La4Mn3Sb8 in I-42m, tetragonal / r2SCAN+rVV10 (remark: metallic, and in good metals electrons carry most of the heat) / B/G 1.66 / longitudinal acoustic velocity 3.96 km s⁻¹ / vt 2.29 km s⁻¹ / average speed of sound 2.54 km s⁻¹ / ΘD 249 K / κ_min 0.52 W m-1 K-1
CaCu2Al2 in I4/mmm, tetragonal / r2SCAN meta-GGA / wavelength at the reflectance minimum 670 nm / reflectivity at the dip wavelength 64 %
V3Cr2Ru in P4/mmm, tetragonal / r2SCAN meta-GGA / Js 0.088 T / DOS spin polarization at EF -52 %
Nb3O5 in Cc, monoclinic / r2SCAN meta-GGA / net magnetization 0.00 μ_B/atom
TlPb2PuBr8 in P2/m, monoclinic / r2SCAN+rVV10 / electron effective mass along [101] 4.7 m_e / electron effective mass along [10−1] 48 m_e
NdCr4Al8 in I4/mmm / r2SCAN meta-GGA / first-neighbor distance r(Cr–Cr) 2.61 angstrom / nearest-neighbour Cr–Al distance 2.63 angstrom / first-neighbor distance r(Al–Al) 2.72 angstrom / nearest-neighbour Nd–Al distance 3.19 angstrom
Fe3IrPt4 in Pmma, orthorhombic / r2SCAN meta-GGA / N(EF) including spin-orbit coupling 0.54 per eV per atom / cohesive energy Ec including the spin-orbit interaction 5.33 eV per atom
Ag2PdBr8 in C2/m / r2SCAN+rVV10 / V/N 30.7 Å³/atom
Bi3SnO7 in C2221 / r2SCAN shifted to the HSE06 gap / refractive index n (λ → ∞) 3.39 / electronic part of the relative permittivity (εel) 11.5 / refractive index at a wavelength of 589 nm 2.18 / double refraction at long wavelengths 1.458 / birefringence (λ = 589 nm) 0.685 / direct absorption onset at α = 1 μm⁻¹ 0.74 eV
Tm(OH)2Cl in P2_1/m, monoclinic / r2SCAN+rVV10 / electric field gradient Vzz at Cl -5.16 ×10²¹ V/m² / EFG asymmetry parameter η at the Cl site 0.53 / Cl NQCC (absolute value) 10.2 MHz / position of the highest-frequency peak in the chlorine NQR spectrum 5.33 MHz
CaNiAl5 in P4/mmm / r2SCAN meta-GGA / 400–700 nm absorption cross section per volume of a sphere in water in the small-particle limit 12 μm²/μm³ / 700–1350 nm absorption cross section per volume of a sphere in water in the small-particle limit 5.0 μm²/μm³
YMn6Al6 in Imm2, orthorhombic / r2SCAN meta-GGA / stiffness matrix element C44 76.8 GPa / stiffness matrix element C55 73.8 GPa / stiffness matrix element C66 71.2 GPa
Li2MnCl6 in P21/c / r2SCAN+U / mean local plus induced spin moment per Mn atom 3 Bohr magnetons
Rb3TlMn2Br8 in P-3m1 / r2SCAN+U+rVV10 / ab-plane hole mass 3.6 m_e / c-axis hole effective mass 9.2 m_e
Mn2Au3Zn in Cmmm, orthorhombic / r2SCAN + SOC / anisotropy constant K 0.52 MJ/m³ / magnetocrystalline anisotropy (MCA) 0.16 meV per magnetic atom / anisotropy field 2.5 T / dimensionless magnetic hardness (κ) 1.52 / theoretical maximum energy product 56 kJ/m³ / spin magnetization μ₀M 0.53 T
Au3Bi2Sb in Cmcm, orthorhombic / r2SCAN+rVV10 / mean Bader atomic volume of gold 23.0 Å3 / mean Bader atomic volume of bismuth 26.8 Å3 / mean Bader atomic volume of antimony 24.4 Å3